First-principles data

At the PBEsol level, As-site Ge in YFe4As2 [P4_2/mnm, tetragonal] (1 in 8) shows a density of states within about 0.4 eV of the Fermi energy of 1.032 states/eV per atom, a near-EF spin polarization of -10.97 % and a maximum site-projected spin moment of 0.909 Bohr magnetons.